Within HSE, LaO6OsRb2(110) [Fm-3m, cubic] (6.0 Å film) is found to have a calculated bandgap energy of 0.00 eV.

O3SnTa(100) [C2, monoclinic] (10.3 Å film) was studied in HSE12, where its calculated bandgap energy equals 1.52 eV.

Within HSE, Fe3N2(001) [Pnma, orthorhombic] (22.0 Å film) is found to have a calculated bandgap energy of 0.00 eV.

Within HSE, the (11-20) surface of MgZn2P2 [P-3m1] (7.8 Å film) is found to have a calculated bandgap energy of 1.63 eV.